{"compound": "tetragonal AgCuAl", "space_group": "I4mm", "system": "(100)-oriented surface, thickness t = 4.7 Å", "method": "DFT-LDA", "remark": "doubtful: it includes the strain energy of another functional's geometry", "surface energy [J/m2]": 1.60}
{"compound": "tetragonal Sc3Ru2Al", "space_group": "P4/mmm", "system": "(101)-oriented surface, thickness t = 6.1 Å", "method": "DFT (PBEsol)", "work function [eV]": 3.67}
{"compound": "trigonal VMoC", "space_group": "P3m1", "method": "HSEsol", "calculated band gap [eV]": 0.00, "experiment": "VMoC (hexagonal): band gap = 0 eV (a metal, no gap)"}
{"compound": "orthorhombic VCu3O6", "space_group": "Cmc2_1", "method": "HSEsol", "calculated band gap [eV]": 2.08}
{"compound": "Ir3Ni", "space_group": "I4/mmm", "system": "(100) surface, 5.6 Å film", "method": "r2SCAN meta-GGA", "mean distance to the nearest neighbour [Å]": 2.578, "distance between the film's outermost nuclei [Å]": 3.614, "shortest distance between two atoms [Å]": 2.567}
{"compound": "monoclinic La3Ru2Cu4", "space_group": "C2/m", "system": "(010)-oriented surface, thickness t = 8.4 Å", "method": "HSE06 hybrid DFT", "density of states within about 0.2 eV of the Fermi level [states/eV per atom]": 0.304}
{"compound": "Y4Ru2Ag", "space_group": "R-3m", "method": "r2SCAN+SOC", "remark": "doubtful: it includes the strain energy of another functional's geometry", "formation energy [eV/atom]": -0.32}
{"compound": "tetragonal Sr3Pt4Zn4", "space_group": "I-42m", "system": "neutral platinum monovacancy, 33-atom cell, chemical potentials of the pure elements", "method": "HSE06 hybrid DFT", "remark": "doubtful: it includes the strain energy of another functional's geometry", "formation energy [eV]": 1.44}
{"compound": "tetragonal V5W4Ru", "space_group": "P4/mmm", "system": "(110)-oriented surface, thickness t = 8.6 Å", "method": "r2SCAN meta-GGA", "mean distance to the nearest neighbour [Å]": 2.565, "distance between the film's outermost nuclei [Å]": 6.444, "shortest distance between two atoms [Å]": 2.442}
{"compound": "orthorhombic Pd6Al5", "space_group": "Immm", "system": "(001)-oriented surface, thickness t = 12.9 Å", "method": "HSE06 hybrid DFT", "calculated band gap [eV]": 0.00}
{"compound": "orthorhombic Ta5WMo6", "space_group": "Immm", "system": "neutral molybdenum monovacancy (next to 7 Ta and 1 W), supercell size: 24 atoms", "method": "GAM", "density of states within about 0.4 eV of the Fermi level [states/eV per atom]": 0.827}
{"compound": "tetragonal IrRh2Pt", "space_group": "P4/mmm", "method": "PBEsol+DMFT", "largest lasting moment of a d shell in the paramagnet [μB]": 0.099, "largest instantaneous moment of a d shell [μB]": 1.296, "mass enhancement of the quasiparticles": 1.113}